α′-InAg3, Ta_Ag center, 1 in 24 / DFT-r2SCAN / near-Fermi-level density of states (DOS, window half-width ≈ 0.4 eV): 0.296 states/eV per atom
(010) orthorhombic NiGe surface, 5.1 Å film / DFT (LDA) / near-Fermi-level density of states (DOS, window half-width ≈ 0.4 eV): 0.544 states/eV per atom
Ta6Mo [R-3m], W substituting for Ta (next to 3 Mo and 11 Ta), 1 in 24 / DFT-PBEsol / near-Fermi-level density of states (DOS, window half-width ≈ 0.4 eV): 1.129 states/eV per atom
Ni4CuIn [F-43m] / HISS (remark: not the ground state; doubtful) / near-Fermi-level density of states (DOS, window half-width ≈ 0.4 eV): 0.551 states/eV per atom